{"formula": "CdHgZn3Se5", "sg": "R3m", "xc": "rev-vdW-DF2", "remark": "doubtful: the gap is so narrow that the bands may be crossed or inverted", "calculated band gap Eg [eV]": 0.11}
{"formula": "monoclinic Au4Ba2CdMgZn4", "sg": "C2/m", "case": "on the lattice of Ba2MgInAu4Zn4", "xc": "HISS", "calculated band gap Eg [eV]": 0.00}
{"formula": "LiIrSe2", "sg": "P-3m1", "xc": "HSE06", "calculated band gap Eg [eV]": 1.68}
{"formula": "tetragonal AlGaPSb", "sg": "P-4m2", "xc": "HSE06", "calculated band gap Eg [eV]": 1.05}